Rb2LiMoF6 in Fm-3m by HSE06@PBE => magnetic moment 0.3 μB per atom